Computed values

r2SCAN predicts that Al1 Ca1 Pd2 (P6_3/mmc, #194) has an interband ε2 at 0.5 eV of 85, an interband ε2 at 0.75 eV of 27, an interband ε2 at 1 eV of 9.3, an interband ε2 at 1.25 eV of 4.6, an interband ε2 at 1.5 eV of 3.4 and an interband ε2 at 2 eV of 3.8.
r2SCAN gives HfIrPdAl (F-43m) an interband ε2 at 3 eV of 9.2 and an interband ε2 at 5 eV of 12.
r2SCAN gives La2MgGa4Al3 (P-4m2) an interband ε2 at 3 eV of 19 and an interband ε2 at 5 eV of 7.1.
r2SCAN gives YTiAs (P4/nmm) an interband ε2 at 3 eV of 11 and an interband ε2 at 5 eV of 8.1.
r2SCAN gives Ag1 Au1 Pd2 Sc4 (R-3m, #166) an interband ε2 at 3 eV of 7.4 and an interband ε2 at 5 eV of 10.
r2SCAN predicts that IrPd2Al8 (C2/m) has an interband ε2 at 0.5 eV of 65, an interband ε2 at 0.75 eV of 42, an interband ε2 at 1 eV of 30, an interband ε2 at 1.25 eV of 22, an interband ε2 at 1.5 eV of 24 and an interband ε2 at 2 eV of 23.
r2SCAN predicts that Cu1 Pb1 Pr1 (P6_3/mmc, #194) has an interband ε2 at 3 eV of 14 and an interband ε2 at 5 eV of 9.4.
r2SCAN gives Pt3 Sc4 (R-3m, #166) an interband ε2 at 3 eV of 5.5 and an interband ε2 at 5 eV of 14.
r2SCAN gives La8Ag2Al (C2/m) an interband ε2 at 0.5 eV of 95, an interband ε2 at 0.75 eV of 62, an interband ε2 at 1 eV of 45, an interband ε2 at 1.25 eV of 39, an interband ε2 at 1.5 eV of 32 and an interband ε2 at 2 eV of 22.
r2SCAN+rVV10 predicts that Ba3 Ga1 Mg1 (Cmcm, #63) has an interband ε2 at 0.5 eV of 48, an interband ε2 at 0.75 eV of 39, an interband ε2 at 1 eV of 33, an interband ε2 at 1.25 eV of 21, an interband ε2 at 1.5 eV of 17 and an interband ε2 at 2 eV of 12.
r2SCAN predicts that Ir1 Rh3 (P4/mmm, #123) has an interband ε2 at 0.5 eV of 130, an interband ε2 at 0.75 eV of 70, an interband ε2 at 1 eV of 55, an interband ε2 at 1.25 eV of 50, an interband ε2 at 1.5 eV of 48 and an interband ε2 at 2 eV of 34.
r2SCAN predicts that LaMgCu (Pmma) has an interband ε2 at 0.5 eV of 93, an interband ε2 at 0.75 eV of 55, an interband ε2 at 1 eV of 39, an interband ε2 at 1.25 eV of 26, an interband ε2 at 1.5 eV of 22 and an interband ε2 at 2 eV of 15.
r2SCAN+rVV10 predicts that Sb5 Sn4 Zn1 (R3m, #160) has an interband ε2 at 3 eV of 16 and an interband ε2 at 5 eV of 7.6.
r2SCAN predicts that Ca1 Cu6 Sb4 (P-6, #174) has an interband ε2 at 0.5 eV of 141, an interband ε2 at 0.75 eV of 75, an interband ε2 at 1 eV of 42, an interband ε2 at 1.25 eV of 26, an interband ε2 at 1.5 eV of 21 and an interband ε2 at 2 eV of 20.
r2SCAN gives Au3 La1 Zn9 (C2/m, #12) an interband ε2 at 3 eV of 9.3 and an interband ε2 at 5 eV of 6.0.
r2SCAN predicts that Au5 Ge2 Sn2 (C2/m, #12) has an interband ε2 at 0.5 eV of 69, an interband ε2 at 0.75 eV of 61, an interband ε2 at 1 eV of 51, an interband ε2 at 1.25 eV of 43, an interband ε2 at 1.5 eV of 39 and an interband ε2 at 2 eV of 24.
r2SCAN predicts that Ga2 Gd1 (P6/mmm, #191) has an interband ε2 at 3 eV of 15 and an interband ε2 at 5 eV of 11.
r2SCAN predicts that Mo1 Ru4 V5 (P4/mmm, #123) has an interband ε2 at 0.5 eV of 75, an interband ε2 at 0.75 eV of 43, an interband ε2 at 1 eV of 38, an interband ε2 at 1.25 eV of 39, an interband ε2 at 1.5 eV of 39 and an interband ε2 at 2 eV of 36.
r2SCAN gives Ag1 Co1 La3 (C2/m, #12) an interband ε2 at 3 eV of 11 and an interband ε2 at 5 eV of 4.6.
r2SCAN predicts that Al1 Ga2 Sr2 (C2/m, #12) has an interband ε2 at 3 eV of 11 and an interband ε2 at 5 eV of 5.2.
r2SCAN gives Ir1 Mg4 Rh1 Si2 (P-6m2, #187) an interband ε2 at 0.5 eV of 4.3, an interband ε2 at 0.75 eV of 5.2, an interband ε2 at 1 eV of 18, an interband ε2 at 1.25 eV of 16, an interband ε2 at 1.5 eV of 14 and an interband ε2 at 2 eV of 12.
r2SCAN gives P3 S4 Se1 Y8 (R-3m, #166) an interband ε2 at 3 eV of 3.5 and an interband ε2 at 5 eV of 6.4.
r2SCAN gives Ba1 Cu1 Ge2 Mg1 (I-4m2, #119) an interband ε2 at 3 eV of 11 and an interband ε2 at 5 eV of 8.4.
r2SCAN predicts that Ba1 Ca1 Pt10 (Pmmm, #47) has an interband ε2 at 0.5 eV of 100, an interband ε2 at 0.75 eV of 54, an interband ε2 at 1 eV of 49, an interband ε2 at 1.25 eV of 39, an interband ε2 at 1.5 eV of 29 and an interband ε2 at 2 eV of 22.
r2SCAN gives CaRh3B2 (P6/mmm) an interband ε2 at 3 eV of 10 and an interband ε2 at 5 eV of 7.1.
r2SCAN predicts that Au4 Pd1 Pt1 (Amm2, #38) has an interband ε2 at 3 eV of 11 and an interband ε2 at 5 eV of 5.2.
r2SCAN predicts that CsCl-type MgPd has an interband ε2 at 0.5 eV of 13, an interband ε2 at 0.75 eV of 7.4, an interband ε2 at 1 eV of 5.7, an interband ε2 at 1.25 eV of 4.8, an interband ε2 at 1.5 eV of 4.8 and an interband ε2 at 2 eV of 7.3.
r2SCAN gives C1 Pd1 Ru1 Y2 (P4/mmm, #123) an interband ε2 at 0.5 eV of 47, an interband ε2 at 0.75 eV of 28, an interband ε2 at 1 eV of 15, an interband ε2 at 1.25 eV of 19, an interband ε2 at 1.5 eV of 12 and an interband ε2 at 2 eV of 9.7.
r2SCAN gives Ga3 Rh2 (I4/mmm, #139) an interband ε2 at 0.5 eV of 47, an interband ε2 at 0.75 eV of 34, an interband ε2 at 1 eV of 32, an interband ε2 at 1.25 eV of 26, an interband ε2 at 1.5 eV of 20 and an interband ε2 at 2 eV of 13.
r2SCAN gives Ir1 N4 Ti6 (Cmcm, #63) an interband ε2 at 3 eV of 11 and an interband ε2 at 5 eV of 8.7.
r2SCAN gives Y4Mg3Cd (P4/mmm) an interband ε2 at 0.5 eV of 27, an interband ε2 at 0.75 eV of 18, an interband ε2 at 1 eV of 16, an interband ε2 at 1.25 eV of 18, an interband ε2 at 1.5 eV of 21 and an interband ε2 at 2 eV of 16.
r2SCAN gives Al3 Au2 Hf1 Ir1 Zr2 (Amm2, #38) an interband ε2 at 0.5 eV of 36, an interband ε2 at 0.75 eV of 36, an interband ε2 at 1 eV of 30, an interband ε2 at 1.25 eV of 24, an interband ε2 at 1.5 eV of 27 and an interband ε2 at 2 eV of 20.